a-HfO₂ (6.7 OH/nm²), reaction [C4H10O3P]H* + HfI4 → [C4H10O3P]HfI3* + HI at a full inhibitor layer of butylphosphonic acid (bound by BuPO3H2 + OH* → PC4H10O3* + H2O; 3.3 per nm²), surface cell area 1.19 nm², p = 10 Pa by transition-state theory on optB88-vdW//r²SCAN+rVV10 (remark: not checked against measurements; from a constrained structure, not a true saddle; one patch of a glass that a learned potential made; the top may be a constrained point on the way into the layer; with estimated vibrations) -> log10 of the reverse rate constant in s⁻¹ (250 °C) 7.0
clean (110) facet of W, reaction HfI4 → HfI4* (between the inhibitors) at a full inhibitor layer of (dimethylamino)trimethylsilane (bound by SiMe3(NMe2) → SiC5H14N* + ½ H2; 2.0 per nm²), surface cell area 1.48 nm², p = 10 Pa by transition-state theory on rev-vdW-DF2//r²SCAN+rVV10 (remark: not checked against measurements; from a constrained structure, not a true saddle; other bonds change too; the inhibitors move aside, over an unknown barrier; the top may be a constrained point on the way into the layer; with estimated vibrations) -> log10 of the reverse rate constant in s⁻¹ (250 °C) -8.5